| compound | case | theory | mean net atomic charge (Bader) before modification, surface Hf that gains 1 added F neighbours [e] | mean atoms-in-molecules (AIM) Bader charge after the modification for surface Hf having 1 added F in its coordination shell [e] | mean Hf–O back-bond length before modification, for back bonds that stay intact, surface Hf bonded to 1 of the added F [Å] | d_bb(Hf–O), mean over intact back bonds, after modification, surface Hf bonded to 1 added F [Å] |
|---|---|---|---|---|---|---|
| hydroxylated monoclinic HfO2(001), with 7.6 bridging OH per nm², after adsorbing 3.8 HF per nm² | 1.05 nm² cell | r2SCAN+rVV10 | 2.69 | 2.77 | 2.093 | 2.152 |